First-principles data

Task: estimate the HSE06 on r2SCAN+rVV10 geometries result for hexagonal wurtzite GaN (ε = -2% (biaxial), (0001) film, collective wurtzite-to-wurtzite inversion via the layered-hexagonal geometry) (remark: not checked against measurements).
Answer: switching barrier 693.9 meV per formula unit

Q: What does r²SCAN give for polar orthorhombic (Pca21) Hf0.5Zr0.5O2 with In on 12.5% of the cation sites and compensating vacancies on 3.12% of the O sites (stress-free, one quasi-random Hf14Zr14In4O62 cell, uniform polarization reversal with oxygen crossing the cation planes, through Pbcm) (remark: not checked against measurements)?
A: The switching barrier is 182.0 meV per formula unit, the energy of the reversed state relative to the start, with the dopants left in place is 19.5 meV per formula unit and the spontaneous polarization (half the charge switched along c) is 71.9 μC/cm².

Q: What does PBEsol give for wurtzite Ga0.75Sc0.25N with Gd on 16.7% of the cation sites (stress-free, one quasi-random Ga28Sc12Gd8N48 cell, lowest unconstrained path found for polarization reversal in 48 formula units) (remark: not checked against measurements)?
A: The switching barrier is 55.2 meV per formula unit.

Task: estimate the PBEsol result for polar orthorhombic (Pca2_1) HfO2, Si on 3.12% of cation sites, uncompensated O vacancies on 1.56% of O sites (fully relaxed, one Hf31SiO63 SQS, uniform switching through the tetragonal P4_2/nmc structure) (remark: not checked against measurements).
Answer: switching barrier 54.7 meV per formula unit, energy of the reversed state relative to the start, with the dopants left in place 12.9 meV per formula unit and spontaneous polarization (half the charge switched along c) 50.9 μC/cm²

Q: What does PBEsol give for polar orthorhombic (Pca21) HfO2 with Ba on 3.12% of the cation sites and compensating vacancies on 1.56% of the O sites ((001) film at -1% biaxial strain, one quasi-random Hf31BaO63 cell, uniform polarization reversal with the polar and spacer layers swapping roles) (remark: not checked against measurements)?
A: The switching barrier is 86.8 meV per formula unit, the energy of the reversed state relative to the start, with the dopants left in place is 32.4 meV per formula unit and the spontaneous polarization (half the charge switched along c) is 52.6 μC/cm².

Q: What does r²SCAN give for wurtzite GaN with Ca on 16.7% of the cation sites and Zr on 16.7% of the cation sites (stress-free, one quasi-random Ga32Ca8Zr8N48 cell, lowest unconstrained path found for polarization reversal in 48 formula units) (remark: not checked against measurements)?
A: The switching barrier is 61.0 meV per formula unit.

Q: What does PBEsol give for wurtzite Al0.75Sc0.25N with Mg on 12.5% of the cation sites and compensating vacancies on 4.17% of the N sites (stress-free, one quasi-random Al30Sc12Mg6N46 cell, uniform polarization reversal through the layered hexagonal structure) (remark: not checked against measurements)?
A: The switching barrier is 40.7 meV per formula unit and the energy of the reversed state relative to the start, with the dopants left in place is 7.2 meV per formula unit.

Q: What does r2SCAN+rVV10 give for zinc- and silicon-codoped wurtzite GaN, with 16.7% and 16.7% of cation sites occupied, respectively (no applied stress, one quasirandom Ga32Zn8Si8N48 supercell, single-domain homogeneous reversal by way of the h-BN-type structure) (remark: not checked against measurements)?
A: The switching barrier is 483.8 meV per formula unit, the energy of the reversed state relative to the start, with the dopants left in place is 1.9 meV per formula unit and the spontaneous polarization (half the charge switched along c) is 137.2 μC/cm².